Simulation summary

Formula  Space group  Theory  Formation energy [eV/atom]
BaCu  R-3m, #166  DFT (r2SCAN)  -0.04
TlPO3  C222_1, #20  r2SCAN+rVV10  -1.99
Rb2Al2As2O7  R-3m, #166  DFT (r2SCAN)  -2.30
ZrOs2  P6_3/mmc, #194  DFT-PBE  -0.39
TlBO3  Cmcm, #63  r2SCAN+rVV10  -1.70
Ba3CaTb8Pd4O20  I4, #79  DFT (r2SCAN)  -2.96
NaMgSbO4  P1, #1  DFT (r2SCAN)  -2.08
BaCuSb  P6_3/mmc, #194  r2SCAN+rVV10  -0.84